First-principles data

uncovered (110) face of tungsten, Br atom (bonded to H, and to 2 W of the surface) of intact adsorbed HBr, adsorbed at a surface density of 0.88 × 10¹⁴ per cm² | r²SCAN on r²SCAN+rVV10 geometries (remark: at best metastable, as a reacted form is lower) | Bader effective charge of bromine in the ground state: -0.19 e | Q_Bader of Br (final state, incl. core-hole charge): 0.10 e | Bader electrons gained by the adsorbate upon core-hole creation (overestimates the charge transfer): 0.76
adsorbate-free In2O3(111) in the bixbyite structure, Br atom (bonded to 2 In of the surface) of reacted HBr (split into Br (on In) and H (on O)), adsorbed at a surface density of 0.56 × 10¹⁴ per cm² | r²SCAN on r²SCAN+rVV10 geometries (remark: other products may be lower) | Bader effective charge of bromine in the ground state: -0.62 e | Q_Bader of Br (final state, incl. core-hole charge): 0.05 e | Bader electrons gained by the adsorbate upon core-hole creation (overestimates the charge transfer): 0.32
uncovered (111) face of iridium, Br atom (bonded to Si) of intact adsorbed SiBr4, adsorbed at a surface density of 0.98 × 10¹⁴ per cm² | r²SCAN on r²SCAN+rVV10 geometries (remark: at best metastable, as a reacted form is lower) | Bader effective charge of bromine in the ground state: -0.61 e
rhodium aluminide (RhAl) in Pm-3m, interstitial bromine (Br_i) diffusion, highest saddle point along the three-dimensional migration path, Br adjacent to 4 Al and 2 Rh | r²SCAN | net Bader charge of bromine: -0.97 e | volume of the Br atom's Bader basin: 17.1 Å3
AlTiN2 in I41/amd, interstitial bromine (Br_i) diffusion, Br replacing N by kick-out at equilibrium, rate-limiting saddle for (001) in-plane diffusion, Br first shell 2 Al + 4 N + 3 Ti, N host atoms displaced off ideal sites | r²SCAN | net Bader charge of bromine: -0.80 e | volume of the Br atom's Bader basin: 16.2 Å3